DFT results

When BaSr2CaSn2Ti2O12 in R3m is calculated with DFT (r2SCAN), the calculated direct band gap is 2.975 eV.
We ran PBEsol+DMFT on orthorhombic ordered MnAl1.5Ga1.5 in C222 (biaxially strained by +2.4% in the (001) plane) and found that its largest persistent d-electron local moment in the paramagnet is 1.983 Bohr magnetons and its largest instantaneous d-shell moment m_inst is 2.600 Bohr magnetons.
We ran DFT (PBEsol) on CoFe4Ni3 in C2 and found that its electronic density of states near the Fermi level (within about 0.2 eV) is 0.976 states/eV per atom, its spin polarisation near the Fermi level is -50.78 % and its maximum site-projected spin moment is 2.532 Bohr magnetons.
We ran DFT (PBEsol) on tetragonal SnCs2Cl3Br in I4mm and found that its atomic volume is 37.7 Å³ per atom.